When the reaction RuCp2 → C10H9Ru* + H* (by C-H scission; RuCp2 = bis(cyclopentadienyl)ruthenium) at a full inhibitor layer of butanethiol (bound by BuSH → C4H9S* + ½ H2; 5.7 per nm²), less one molecule per cell, on bare (0001) face of ruthenium (A = 1.57 nm² per cell) is calculated with r2SCAN+rVV10 (remark: not checked against measurements), the energy change of reaction from isolated reactants to adsorbed products is 0.13 eV.